Simulation summary

Crystal; Symmetry; System; Theory; Result
τ-MnAl; P4/mmm; -; r²SCAN+SOC; net magnetic moment μ 1.36 μ_B/atom
InGaAlN3; Cm, monoclinic; -0.8% biaxial strain parallel to (010); PBEsol; "strain energy 2.016 meV/atom; average in-plane stress (tensile positive) -2.969 GPa"